Computed values

formula  space group  system  method  cell volume per atom [Å^3/atom]
TaPt₆Sn  P4/mmm  -1.5% biaxial strain in the (001) plane  OFR2  15.7
Ge3Si  C2/m  +0.5% uniaxial strain along [100]  r2SCAN  22.1